{"formula": "SiC", "sg": "P63mc", "case": "S on Si's site at the quadruple Shockley stacking fault (4,4) on (0001), 4H polytype, Zhdanov numbers counted towards the Si face, charge 0", "xc": "HSE06 on r²SCAN geometries (VASP)", "remark": "not checked against measurements; a lower structure may be missing", "stacking-fault segregation energy (site closest to the fault plane, bulk k-site reference, negative if favorable) [eV]": 0.017, "energy of segregation from the cubic site of the bulk crystal to the preferred site close to the fault (negative when bound) [eV]": -0.085}